[DFT (r2SCAN)] Mg2Zr2Ir3 (R-3m): V_zz(Mg) = -1.59 ×10²¹ V/m², EFG asymmetry (Mg) = 0.00, absolute value of the nuclear quadrupole coupling constant of magnesium = 7.64 MHz, highest NQR transition frequency for Mg = 2.29 MHz, V_zz(Zr) = 8.86 ×10²¹ V/m², EFG asymmetry (Zr) = 0.00